Calculated properties

ScLiS2 in R-3m was studied in DFT (r2SCAN), where its 3d-projected electron count per Sc site in the occupied bands equals 1.6, its 3p-projected electron count per S site in the occupied bands equals 5.0 and its barycentre of the filled part of the S 3p band referenced to the valence band edge Ev equals -2.12 eV.
Sr2SiS4 in P21/m was studied in DFT (r2SCAN), where its 3p-projected electron count per Si site in the occupied bands equals 2.3, its 3p-projected electron count per S site in the occupied bands equals 5.1 and its barycentre of the filled part of the S 3p band referenced to the valence band edge Ev equals -1.85 eV.
K5OIBr2 in Immm was studied in r²SCAN+rVV10, where its 3p-projected electron count per K site in the occupied bands equals 6.0, its barycentre of the filled part of the K 3p band referenced to the valence band edge Ev equals -14.26 eV, its 2p-projected electron count per O site in the occupied bands equals 5.4, its barycentre of the filled part of the O 2p band referenced to the valence band edge Ev equals -0.54 eV, its 5p-projected electron count per I site in the occupied bands equals 5.7 and its barycentre of the filled part of the I 5p band referenced to the valence band edge Ev equals -3.46 eV.
Within DFT (r2SCAN), Pd2Eu3P4 in C2/m is found to have a 5d-projected electron count per Eu site in the occupied bands of 1.7, a 4f-projected electron count per Eu site in the occupied bands of 6.8, a DOS-weighted average of E − EF over occupied Eu 4f states of -0.30 eV, a 4d-projected electron count per Pd site in the occupied bands of 9.2, a DOS-weighted average of E − EF over occupied Pd 4d states of -3.48 eV and a 3p-projected electron count per P site in the occupied bands of 3.6.
Mo2Ca5N7 in P-1 was studied in DFT (r2SCAN), where its 4d-projected electron count per Mo site in the occupied bands equals 4.0, its barycentre of the filled part of the Mo 4d band referenced to the valence band edge Ev equals -4.33 eV, its 2p-projected electron count per N site in the occupied bands equals 4.4 and its barycentre of the filled part of the N 2p band referenced to the valence band edge Ev equals -3.01 eV.
Within r²SCAN+rVV10, GaAuBa2P in P2_1/m is found to have a 4p-projected electron count per Ga site in the occupied bands of 2.6, a 3p-projected electron count per P site in the occupied bands of 4.6 and a DOS-weighted average of E − EF over occupied P 3p states of -2.48 eV.
Rb2Co(SO4)2·6H2O Tutton's salt was studied in r²SCAN+U, where its 4p-projected electron count per Rb site in the occupied bands equals 6.0, its barycentre of the filled part of the Rb 4p band referenced to the valence band edge Ev equals -8.96 eV, its 3d-projected electron count per Co site in the occupied bands equals 7.2, its barycentre of the filled part of the Co 3d band referenced to the valence band edge Ev equals -1.93 eV, its 1s-projected electron count per H site in the occupied bands equals 0.4 and its barycentre of the filled part of the H 1s band referenced to the valence band edge Ev equals -7.60 eV.
Within DFT (r2SCAN), RhSrGeSi2 in I4mm is found to have a 4d-projected electron count per Rh site in the occupied bands of 8.5, a DOS-weighted average of E − EF over occupied Rh 4d states of -3.12 eV, a 4s-projected electron count per Ge site in the occupied bands of 1.5, a DOS-weighted average of E − EF over occupied Ge 4s states of -8.48 eV, a 4p-projected electron count per Ge site in the occupied bands of 3.0 and a DOS-weighted average of E − EF over occupied Ge 4p states of -3.18 eV.
Within r²SCAN+rVV10, RuY6Te5 in C2/m is found to have a 5p-projected electron count per Te site in the occupied bands of 4.6 and a DOS-weighted average of E − EF over occupied Te 5p states of -4.02 eV.
Within DFT (r2SCAN), PtNi2Si in Fmmm is found to have a 3d-projected electron count per Ni site in the occupied bands of 8.9, a DOS-weighted average of E − EF over occupied Ni 3d states of -1.91 eV, a 5d-projected electron count per Pt site in the occupied bands of 9.0, a DOS-weighted average of E − EF over occupied Pt 5d states of -4.49 eV, a 3p-projected electron count per Si site in the occupied bands of 2.9 and a DOS-weighted average of E − EF over occupied Si 3p states of -5.37 eV.
Within DFT (r2SCAN), K3SbO4 in P2/c is found to have a 2p-projected electron count per O site in the occupied bands of 5.2 and a barycentre of the filled part of the O 2p band referenced to the valence band edge Ev of -1.51 eV.
half-Heusler PbAuHo was studied in DFT (r2SCAN), where its 5d-projected electron count per Ho site in the occupied bands equals 2.1, its DOS-weighted average of E − EF over occupied Ho 5d states equals -2.92 eV, its 5d-projected electron count per Au site in the occupied bands equals 9.5, its DOS-weighted average of E − EF over occupied Au 5d states equals -5.60 eV, its 6s-projected electron count per Pb site in the occupied bands equals 1.6 and its DOS-weighted average of E − EF over occupied Pb 6s states equals -9.21 eV.